Calculated properties

When a nearest-neighbor Al_In–Mo_In pair in bixbyite In2O3 in Ia-3 (charge +1, spin 1, on the In site with 6 O at a mean 2.18 Å and the In site with 6 O at a mean 2.19 Å, about C1 symmetry, nucleus: In with 6 O at 2.13 to 2.26 Å, 3.39 Å from the atom with the most spin) is calculated with DD-PBE0 on HSE06 geometries (remark: rough, as it's sensitive to the k-mesh; the isotropic part lacks core polarization), the indium-115 isotropic HFC constant is 111 MHz and the anisotropic ¹¹⁵In hyperfine interaction constant b (A∥ = a + 2b) is 2.24 MHz. We ran PBEsol on HSE06 geometries on a nearest-neighbor Si_In–v_In pair in InP (charge -1, spin 1/2, about C1 symmetry, nucleus: In with 4 P at 2.54 to 2.57 Å, 2.55 Å from the atom with the most spin) (remark: the isotropic part lacks core polarization) and found that its indium-115 isotropic HFC constant is -64.6 MHz and its anisotropic ¹¹⁵In hyperfine interaction constant b (A∥ = a + 2b) is 2.96 MHz. We ran PBEsol on HSE06 geometries on a nearest-neighbor Hf_In–Zn_Ga pair in InGaZnO4 in P2/m (Ga and Zn ordered in rows, charge +1, spin 1/2, on the In site with 6 O at a mean 2.19 Å, about Cs symmetry, nucleus: In with 6 O at 2.15 to 2.25 Å, 3.14 Å from the atom with the most spin) (remark: not a gapped ground state in this method; the isotropic part lacks core polarization) and found that its indium-115 isotropic HFC constant is -25.1 MHz and its anisotropic ¹¹⁵In hyperfine interaction constant b (A∥ = a + 2b) is -0.36 MHz.